Calculated properties

m-hafnium oxide, Ti substituting for Hf paired with interstitial Li (Ti_Hf–Liᵢ), spin state with total moment 1 μB for defect charge +2 and 0 μB for defect charge +1 / DD-r²SCAN (remark: the same atoms are lower as another defect; such values missed their lab check) / effective phonon energy at charge +2, +2/+1 configuration coordinate: 30 meV / Franck–Condon energy EFC in final charge state +1, from the ground-state geometry of initial charge state +2: 1.35 eV / SHR in charge state +1, from the geometry of charge state +2: 38 / effective phonon energy at charge +1, +2/+1 configuration coordinate: 31 meV / emission linewidth at 0 K for electron capture by the +2 charge state: 0.55 eV
monoclinic (P21/c) HfO2 with Y on 12.5% of the cation sites and compensating vacancies on 3.12% of the O sites, clamped to the polar phase's (001) plane at -2% biaxial strain, in its own lowest orientation, one quasi-random Hf28Y4O62 cell / HSE06 on r²SCAN+rVV10 geometries (remark: not checked against measurements) / calculated Eg (counting any defect levels): 5.36 eV
amorphous In-Ga oxide (In:Ga = 2:1), O atom (neighbours In at 2.08 Å (which has 5 O), In at 2.15 Å (5 O), In at 2.24 Å (6 O)), defect-free, quenched sample 4 / r2SCAN meta-GGA (remark: not checked against measurements; a learned potential made the glass) / ΔEB(O 1s, initial state) with respect to the pristine-film O average: -0.30 eV
amorphous 1:4:1 indium-gallium-zinc oxide, In atom (bonded to 5 O; 3.89 Å from the defect) at an O vacancy holding one H (charge +1; as H on metal; the missing O was bonded to 1 In and 2 Ga; nearest metals Ga at 2.0 Å, In at 2.1 Å, Ga at 2.2 Å, Ga at 3.1 Å and In at 3.6 Å) / HSE06 on r²SCAN geometries (remark: such values missed their lab check, which had only other elements; a learned potential made the glass) / ¹¹⁵In nuclear quadrupole coupling constant (C_Q): -202 MHz
MgZnO₂ in space group Pmc2₁ with 3.12% Si substitution on the Mg sublattice, 6.6×10²⁰ cm⁻³, ordered alloy, periodic array of neutral dopants, at the undoped r2SCAN lattice, site symmetry m / r2SCAN meta-GGA (remark: not checked against measurements) / average distance from Si to its nearest neighbors: 1.665 Å / distance from Si to its closest neighboring atom: 1.664 Å / max. Si NN distance: 1.666 Å / displacement Δr of Si relative to the host lattice site: 0.04 Å / average bond length of the replaced host atom before doping: 1.964 Å
intact Si–O bond close to the SiO₂/polar-face Al₀.₂₅Ga₀.₇₅N interface, 1.6 Å into the amorphous SiO2 from interface 1, the metal face, (0001), of Al0.25Ga0.75N against SiO2, total charge 0, reaction: Si-O + HF → Si-F + H-O / HISS + transition-state theory with a kT/h prefactor (remark: one path at one site in one model; may include a change elsewhere in the stack; not checked against measurements) / common logarithm of the forward rate coefficient in s⁻¹, with zero-point correction, at 125 °C: -8.6 / common logarithm of the forward rate coefficient in s⁻¹, with zero-point correction, at 400 °C: 0.4 / log10 of the backward rate constant in s⁻¹, including ZPE correction, at 125 °C: -24.4 / log10 of the backward rate constant in s⁻¹, including ZPE correction, at 400 °C: -8.9
otherwise H-passivated Ge(110) surface, reaction In(CH3)3(g) → In(CH3)2* + CH3* (dissociative adsorption) at two bonded surface atoms (bare Ge and bare Ge), 1.36 nm² surface cell / r²SCAN+rVV10 / zero-point vibrational energy (ZPVE) correction to the barrier height, measured from the adsorbed state: 0.00 eV / zero-point vibrational contribution to the energy of the activated complex, relative to the separated reactants: 0.00 eV / change in the pre-reaction adsorption energy on including ZPE: 0.00 eV / ZPE(product) − ZPE(separated reactants): 0.06 eV
single Cu adatom on the Ru(0001) surface whose outermost layer is one-quarter Ge / transition-state theory on r²SCAN+rVV10 with PBEsol's prefactor (remark: not checked against measurements; the slab's magnetism may be an artefact; the added element's arrangement is assumed) / rate constant k_hop(25 °C) per path, easiest direction: 7.3e+06 s⁻¹ / rate constant k_hop(100 °C) per path, easiest direction: 8.7e+07 s⁻¹